Simulation summary

Zr2CoH5 (space group P4/ncc, No. 130) by DFT (r2SCAN) -> density of electronic states at ε_F 0.21 per eV per atom
TiNb3Al4 (space group Pmn21, No. 31) by DFT (r2SCAN) -> density of electronic states at ε_F 0.62 per eV per atom
V4Rh3Pt2 (space group C2/m, No. 12) by DFT (r2SCAN) -> density of electronic states at ε_F 0.78 per eV per atom
Sr3Mg9Ag2 (space group Immm, No. 71) by DFT (r2SCAN) -> density of electronic states at ε_F 0.60 per eV per atom
Co5Ni5Pt2 (space group C2/m, No. 12) by DFT (r2SCAN) -> density of electronic states at ε_F 0.64 per eV per atom
Zr2Ni3CuIn2 (space group P3m1, No. 156) by DFT (r2SCAN) -> density of electronic states at ε_F 0.52 per eV per atom
Y2Au15In2 (space group R-3m) by DFT (r2SCAN) -> density of electronic states at ε_F 0.34 per eV per atom
IrPt2Ga8 (space group C2/m, No. 12) by DFT (r2SCAN) -> density of electronic states at ε_F 0.25 per eV per atom
Pd8SiTe2 (space group C2/m, No. 12) by DFT (r2SCAN) -> density of electronic states at ε_F 0.34 per eV per atom
Zr4WC5 (space group R-3m, No. 166) by DFT (r2SCAN) -> density of electronic states at ε_F 0.24 per eV per atom
LaNiRhZn (space group R3m, No. 160) by DFT (r2SCAN) -> density of electronic states at ε_F 0.62 per eV per atom
La5ScMg2 (space group I4/mmm, No. 139) by DFT (r2SCAN) -> density of electronic states at ε_F 1.19 per eV per atom
NbTcSi (space group P-62m) by DFT (r2SCAN) -> density of electronic states at ε_F 0.79 per eV per atom
Nb2Co21B6 (space group Fm-3m, No. 225) by DFT (r2SCAN) -> density of electronic states at ε_F 0.71 per eV per atom
Mn5Rh6Al (space group Immm) by DFT (r2SCAN) -> density of electronic states at ε_F 0.47 per eV per atom
Fe3Pt4Zn (space group Pmmm) by DFT (r2SCAN) -> density of electronic states at ε_F 0.46 per eV per atom
Ta2NbAu (space group P4/mmm, No. 123) by DFT (r2SCAN) -> density of electronic states at ε_F 0.81 per eV per atom
TaFe5 (space group F-43m, No. 216) by DFT (r2SCAN) -> density of electronic states at ε_F 0.58 per eV per atom
Ti6ZnAl (space group P4/mmm, No. 123) by DFT (r2SCAN) -> density of electronic states at ε_F 0.87 per eV per atom
Ba3Cu17AgP6 (space group C2/m, No. 12) by DFT (r2SCAN) -> density of electronic states at ε_F 0.24 per eV per atom
EuNi6S8 (space group R-3, No. 148) by DFT (r2SCAN) -> density of electronic states at ε_F 0.40 per eV per atom
Y2MgRh2 (space group C2/c, No. 15) by DFT (r2SCAN) -> density of electronic states at ε_F 0.51 per eV per atom
cubic Laves phase YAl2 by DFT (r2SCAN) -> density of electronic states at ε_F 0.60 per eV per atom
Rh3Pt (space group Pm-3m, No. 221) by DFT (r2SCAN) -> density of electronic states at ε_F 1.47 per eV per atom